DFT results

## InGaZnO4 in the amorphous state, Ga atom (neighbours O at 1.88, 1.91 and 1.96 Å; H at 1.67 and 1.77 Å; nearest metal Zn at 3.04 Å; 1.67 Å from the defect) at an O vacancy holding two H (charge 0; as two H on metals; the missing O was bonded to 3 In and 1 Ga; nearest metals Ga at 1.7 Å, In at 2.1 Å, In at 2.3 Å, In at 2.6 Å and Zn at 3.4 Å)
r2SCAN results
remark: such values missed their lab check; a learned potential made the glass
⁷¹Ga quadrupolar coupling constant C_Q: 19.3 MHz
electric field gradient asymmetry parameter: 0.40